Formula & Symmetry & System & Functional & Remark & Conduction-band effective mass [m_e] & experiment \\
\hline
GaAl4As5 (gallium aluminum arsenide) & #82 & - & PBE+D3(BJ) & doubtful & 0.34 & - \\
Mg5HgSTeSe4 & Cm & - & DFT-PBEsol & - & 0.16 & - \\
2H-gallium(II) sulfide & - & - & PBE+D3(BJ) & - & 0.58 & - \\
Mg2Cd2ZnHgTe6 & C2 & - & DFT-PBE & - & 0.09 & - \\
In10AlGaTe12 & - & sheet & DFT-PBEsol & - & 0.21 & - \\
tin monoxide & #31 & - & r2SCAN+rVV10 & - & 0.34 & - \\
Sc2In3AlN6 (scandium indium aluminum nitride) & #12 & - & DFT-r2SCAN & - & 0.23 & - \\
CaBaHfZrO6 & #6 & - & DFT-r2SCAN & - & 0.66 & - \\
MgHgI4 & P21/m & - & PBEsol+D3(BJ) & - & 0.29 & - \\
LaY7O8H8 & #99 & - & vdW-DF-cx & - & 0.57 & - \\
InGa3P3As & #1 & - & DFT-r2SCAN & - & 0.10 & - \\
CdZnGeO4 & #51 & - & DFT-PBE & - & 0.16 & - \\
CdI2-type platinum dioxide & - & sheet, 2 layers thick & PBE+D3(BJ) & - & 1.11 & - \\
SiGe5C6 & P31m & - & WC & - & 0.43 & - \\
zirconia & #137 & - & DFT-PBE & - & 0.79 & - \\
WMoSe4 (tungsten molybdenum selenide) & #51 & sheet, 3 layers thick & optB88-vdW & - & 0.71 & - \\
Mg2H4MoWO10 & P1 & - & DFT-PBEsol & doubtful & 5.00 & - \\
SnGeSe3S & - & sheet & SCAN & - & 0.36 & - \\
La4ScIn3O12 (lanthanum scandium indium oxide) & #2 & - & DFT-PBEsol & - & 0.53 & - \\
Sb4SeTe5 & #8 & - & PBE+D3(BJ) & - & 0.14 & - \\
3R-MoS2 & R3m & - & non-SCC DFTB+LJ (tight binding) & - & 0.85 & MoS2 (P63/mmc): electron mass 0.85 m_e (approximate, electron-doped surface layer, density of order 1e13 cm-2, ARPES) \\
SnPtS2Se2 & P2/m & sheet, 2 layers & r2SCAN+D3(BJ) & - & 0.56 & - \\
Cd3ZnSe4 & Pmm2 & - & DFT (LDA) & - & 0.05 & - \\
NaLaZnCd3P4 & #6 & - & DFT-PBEsol & doubtful & 0.23 & - \\